{"compound": "α-cristobalite SiO₂(101) with a single-silanol density of 4.9 nm⁻²", "system": "band of the Si-O stretch of OH bonded to Si (mixed with the motion of the slab's own bonds; the higher in wavenumber of 2 such; one mode per cell) at the reacting site after the step Hf-O-H* + ZrCl4 → Hf-O-ZrCl3* + HCl (earlier: HfCl4 binds at O-H and loses Cl as HCl, then H2O replaces the grafted group's Cl with OH, releasing HCl (three times)), 1.6 nm² cell", "method": "DFT (PBEsol)", "remark": "such values missed their lab check in r2SCAN+rVV10; the product may have lower forms", "harmonic frequency ω [cm^-1]": 961}
{"compound": "dimerized Si(100) slab (2×1 reconstruction, one terminal H per dimer atom)", "system": "band of the Si-N stretch of N bonded to two C and Si (mixed with the motion of the slab's own bonds; one mode per cell) at the reacting site after the step Si-H* + Hf(NEtMe)4 → Si-NEtMe* + HfH(NEtMe)3, 1.2 nm² cell", "method": "DFT (PBEsol)", "remark": "the product may have lower forms", "harmonic frequency ω [cm^-1]": 668}